Calculated properties

DFT (r2SCAN) gives Ra2ScIrO6 (space group Fm-3m) a formation energy per atom of -2.54 eV atom⁻¹.
DFT (r2SCAN) predicts that ZnPtRh₂O₆ (space group Cmmm) has a wavelength at the reflectance minimum of 720 nm and a R at the reflectance dip of 19 %.
r2SCAN + SOC gives RbHgF (space group P4/nmm) a r²SCAN energy gap with spin-orbit interaction of 1.33 eV.
DFT (r2SCAN) gives La₅YN₅ (space group C2/m) a worst-axis ρ_0λ of 29.5 ×10⁻¹⁶ Ω m².
DFT (r2SCAN) predicts that enargite-type Cu₃PS₄ has a first-order pressure coefficient of the electronic gap of 20.9 meV/GPa, a calculated band-gap deformation potential dE_g/d ln V of -1.83 eV, a calculated direct band gap deformation potential ∂E_g,dir/∂ln V of -4.21 eV and a bulk modulus under hydrostatic loading of 87.6 GPa.
DFT (r2SCAN) predicts that Pd₄Ag (space group Immm) has a Curie temperature of 210 K, a magnetic ordering temperature in the mean-field approximation of 269 K, a θ_CW of 269 K and a total magnon bandwidth W_mag of 648 meV.
DFT (r2SCAN) predicts that SrZnPdF₆ (space group P312) has a minimum Zn–F interatomic distance of 2.04 angstrom, a minimum Pd–F interatomic distance of 2.18 angstrom and a minimum Sr–F interatomic distance of 2.44 angstrom.
DFT (r2SCAN) predicts that Y₃RhPt₂InSn₂ (space group Amm2) has a minimum Rh–Sn interatomic distance of 2.71 angstrom, a minimum Rh–In interatomic distance of 2.79 angstrom, a minimum Pt–Sn interatomic distance of 2.87 angstrom and a minimum Y–Pt interatomic distance of 2.99 angstrom.
DFT (r2SCAN) predicts that Ba₂Pt₈Ge (space group Amm2) has a calculated SOC-corrected band gap of 0.00 eV.
DFT (r2SCAN) gives Mn₃Fe₂RhAs₃ (space group Amm2) a formation energy per atom of -0.31 eV atom⁻¹.
DFT (r2SCAN) predicts that Sc₈C₃S₄F (space group R-3m) has an EFG V_zz (C) of -0.29 ×10²¹ V/m², a carbon electric field gradient (EFG) asymmetry parameter of 0.67, an EFG V_zz (F) of -0.91 ×10²¹ V/m² and a fluorine electric field gradient (EFG) asymmetry parameter of 0.00.
DFT (r2SCAN) gives Mg3InN (space group Pm-3m) a mean atomic volume of 16.6 A^3/atom.
DFT (r2SCAN) gives SrGaGe (space group P6₃/mmc) an average interband contribution to Im(ε) in the 800–2500 nm range of 14.
DFT (r2SCAN) gives Rh₂MoGa (space group P4/mmm) an EFG V_zz (Ga) of -2.65 ×10²¹ V/m², a gallium electric field gradient (EFG) asymmetry parameter of 0.00, a magnitude of the Ga quadrupole coupling constant of 11.0 MHz and a highest-frequency Ga NQR line of 5.48 MHz.
DFT (r2SCAN) predicts that ScTiAl6 (space group P-6m2) has a color coordinate L* of 80, a color coordinate a* of 0.00, a b* of 0.00 and a colour coordinate C* (CIELAB) of 1.
r2SCAN shifted to the HSE06 gap predicts that gunningite (ZnSO₄·H₂O) has a long-wavelength index of refraction of 1.62, an ion-clamped dielectric constant of 2.63, an index of refraction at 589 nm of 1.63, a birefringence in the long-wavelength limit of 0.057, a refractive-index anisotropy at 589 nm of 0.059 and a constringence of 82. Measurements on it find a refractive index of 1.57 (gunningite, at 589 nm, least principal value).